Calculated properties

amorphous phase of InGaZnO4 (270 K/ps quench), In atom (bonded to 5 O and 1 H; to 6 O without the defect; 2.29 Å from the defect) at an O vacancy holding one H (charge -1; as H on metal; the missing O was bonded to 2 In and 2 Zn; nearest metals Zn at 1.8 Å, In at 2.1 Å, Zn at 2.1 Å, In at 2.4 Å and Ga at 3.3 Å) | r2SCAN meta-GGA (remark: such values missed their lab check, which had only other elements; a learned potential made the glass; it may ionize in a larger cell; metals trap two of the electrons, and in HSE06 such forms are almost never as stable as charge +1) | quadrupole coupling constant C_Q of ¹¹⁵In 283 MHz | asymmetry parameter of the nuclear quadrupole interaction 0.67